| formula | theory | remark | adsorption free energy in the harmonic approximation at 200 °C and 10 Pa [eV] | adsorption free energy in the harmonic approximation at 300 °C and 10 Pa [eV] | adsorption free energy in the harmonic approximation at 400 °C and 10 Pa [eV] |
|---|---|---|---|---|---|
| BH2Cl adsorbed on Cu(111) | r2SCAN+rVV10//rev-vdW-DF2 | the same calculation in rev-vdW-DF2 missed its lab check on binding energies | -0.17 | 0.08 | 0.32 |
| CH3Cl adsorbed on Rh(111) | r2SCAN+rVV10//rev-vdW-DF2 | the same calculation in rev-vdW-DF2 missed its lab check on binding energies; the slab's lower magnetic state isn't used | 0.33 | 0.55 | 0.76 |